{"formula": "dhcp aluminum", "case": "neutral single vacancy (VAl) (site 1 of 2), 36-atom cell", "xc": "r²SCAN", "mean outward relaxation of the nearest neighbours around the defect [Å]": -0.031, "largest host-atom relaxation distance [Å]": 0.035}
{"formula": "monoclinic GaAlGeO5", "sg": "No. 7", "case": "neutral Al vacancy (VAl) (5-fold site), 32-atom cell, from the pure elements", "xc": "PET-OMat-S (machine-learned potential)", "formation energy E_f [eV]": 12.35}
{"formula": "monoclinic BaSb2", "sg": "No. 12", "xc": "GGA-PBE", "density of states within about 0.2 eV of the Fermi energy [states/eV per atom]": 0.268, "average band velocity magnitude at E_F [10⁵ m/s]": 5.062}
{"formula": "orthorhombic HfZr5Au2Ag(100) surface", "sg": "No. 42", "case": "4.6 Å film", "xc": "GGA-PBEsol", "density of states within about 0.2 eV of the Fermi energy [states/eV per atom]": 1.465}
{"formula": "beta-indium monoselenide", "case": "free-standing 2D crystal, 1 layer", "xc": "PBE+D3(BJ)", "energy of cleavage [J m⁻²]": 0.30}
{"formula": "ordered Sc0.5In0.5N", "case": "(110)-oriented slab, about 9 Å thick ({100} on the underlying cubic axes), with Al for the outermost Sc", "xc": "GGA-PBEsol", "conduction band minimum below the vacuum level [eV]": 4.18}
{"formula": "tetragonal YC2", "sg": "I4/mmm", "xc": "rSCAN", "density of states within about 0.4 eV of the Fermi energy [states/eV per atom]": 0.258}
{"formula": "monoclinic Cs2Sn4Cl5Br5", "sg": "No. 8", "xc": "GGA-PBE", "ΔH_f [eV per atom]": -1.25}
{"formula": "NiAs-type PtSb", "sg": "P63/mmc", "case": "(11-20) surface, 4.2 Å film", "xc": "GGA-PBE", "surface energy per unit area [J m⁻²]": 0.37}
{"formula": "orthorhombic CoPt2Cu", "sg": "No. 47", "xc": "GGA-PBEsol", "mean atomic volume [Å³/atom]": 13.1}
{"formula": "monoclinic Sn2Ge2SeTe3", "sg": "No. 8", "xc": "HSE06@PBE", "calculated band-gap energy [eV]": 0.48}
{"formula": "TaMoSe4", "sg": "C2/m", "case": "sheet, 2 layers", "xc": "r2SCAN+rVV10", "work function Φ [eV]": 5.65}
{"formula": "tetragonal zirconium trialuminide(100) surface", "case": "10.0 Å film", "xc": "GGA-PBEsol", "mean distance to the closest neighbouring atom [Å]": 2.813, "distance between the top and bottom atomic planes of the slab [Å]": 8.323, "shortest interatomic distance d_min [Å]": 2.778}
{"formula": "cubic ruthenium ditelluride", "sg": "No. 205", "xc": "rSCAN", "density of states within about 0.4 eV of the Fermi energy [states/eV per atom]": 0.416}
{"formula": "tetragonal Al3As2Sb", "sg": "No. 119", "case": "neutral Al self-interstitial (Al_i), 30-atom cell, from the pure elements", "xc": "revPBE+D3(BJ)", "remark": "doubtful: it includes the strain energy of another functional's geometry", "formation energy E_f [eV]": 2.49}
{"formula": "trigonal In3AlGa2N6(10-10) surface", "sg": "No. 157", "case": "15.2 Å film", "xc": "r²SCAN", "remark": "doubtful: it includes the strain energy of another functional's geometry", "surface energy per unit area [J m⁻²]": 1.33}